Within r²SCAN, Ca₄GeAs in No. 123 is found to have a basal-plane ρe-ph at 300 K of 64.60 μΩ cm, a 300 K lattice-scattering resistivity along c of 57.09 μΩ cm, an electron-phonon coupling parameter of 0.340 and a mean free path le of conduction electrons at 300 K of 5.307 nm. Within r²SCAN, YHfRuAg in P4mm is found to have a basal-plane ρe-ph at 300 K of 26.48 μΩ cm, a 300 K lattice-scattering resistivity along c of 22.92 μΩ cm, an electron-phonon coupling parameter of 0.406 and a mean free path le of conduction electrons at 300 K of 5.548 nm. SrNiSiN in No. 129 was studied in r²SCAN, where its basal-plane ρe-ph at 300 K equals 35.18 μΩ cm, its 300 K lattice-scattering resistivity along c equals 122.8 μΩ cm, its electron-phonon coupling parameter equals 0.363 and its mean free path le of conduction electrons at 300 K equals 5.302 nm. Within r²SCAN, Ti₄Zn in No. 139 is found to have a basal-plane ρe-ph at 300 K of 55.50 μΩ cm, a 300 K lattice-scattering resistivity along c of 101.7 μΩ cm, an electron-phonon coupling parameter of 0.815 and a mean free path le of conduction electrons at 300 K of 2.262 nm. Within r²SCAN, HfPd2Si in P63/mmc is found to have a basal-plane ρe-ph at 300 K of 29.63 μΩ cm, a 300 K lattice-scattering resistivity along c of 117.0 μΩ cm, an electron-phonon coupling parameter of 0.703 and a mean free path le of conduction electrons at 300 K of 5.044 nm. Within r²SCAN, TiVAl₂ in No. 123 is found to have a basal-plane ρe-ph at 300 K of 17.68 μΩ cm, a 300 K lattice-scattering resistivity along c of 17.61 μΩ cm, an electron-phonon coupling parameter of 0.323 and a mean free path le of conduction electrons at 300 K of 6.971 nm. Ag₃In in No. 194 (on the lattice of Pd3In) was studied in r²SCAN, where its basal-plane ρe-ph at 300 K equals 4.144 μΩ cm, its 300 K lattice-scattering resistivity along c equals 2.994 μΩ cm, its electron-phonon coupling parameter equals 0.219 and its mean free path le of conduction electrons at 300 K equals 26.66 nm. Within r²SCAN, RhCu₂Ga in No. 123 is found to have a basal-plane ρe-ph at 300 K of 9.191 μΩ cm, a 300 K lattice-scattering resistivity along c of 17.73 μΩ cm, an electron-phonon coupling parameter of 0.229 and a mean free path le of conduction electrons at 300 K of 15.61 nm.